DFT results

- orthorhombic MoTa2HfC4 in Pmm2: LDA (remark: doubtful: it includes the strain energy of another functional's geometry) formation energy -0.6 eV per atom
- ZrRuGe2Si2 in C2: r²SCAN+rVV10 formation energy -0.3 eV per atom